Calculated properties

an anatase-type TiO2–GeO2 superlattice with (100) stacking (alternating 1 and 1 cation planes, zero stress) was studied in r2SCAN+rVV10 (remark: not checked against measurements), where its energy relative to 0.5 anatase TiO2 + 0.5 rutile GeO2 equals 183.1 meV per formula unit.